Calculated properties

With vdW-DF, we obtain for Ta2Pd4AgHg2 (C2/m) (remark: doubtful: it includes the strain energy of another functional's geometry) a mixing energy relative to Ta2Pd4Hg3 and Ta2Pd4Ag3 in the C2/m structure of 1.356 meV atom⁻¹.